DFT results

formula & symmetry & case & method & result \\
\hline
CIr$_{2}$Ni$_{4}$Sn$_{2}$ & P4/mmm & - & MACE-MPA-0 (machine-learned potential) & formation energy -0.07 eV atom⁻¹ \\
AgCoCu$_{4}$Sn$_{2}$ & Pmm2 & +2% equibiaxial strain in (010) & r2SCAN & calculated bandgap energy 0.00 eV \\